Q: What does DFT (PBEsol) give for ordered Hg$_{0.5}$Zn$_{0.5}$Se$_{0.5}$Te$_{0.5}$ (P3m1)?
A: The V/N is 28.2 Å³/atom.

Q: What does DFT (r2SCAN) give for Ba$_{\mathrm{La}}$ (next to 2 C) in La$_6$In$_2$CO (P4/mmm) (x_Ba = 3.33%)?
A: The density of electronic states g(E) within roughly 0.4 eV on either side of the Fermi level is 0.567 states/eV per atom.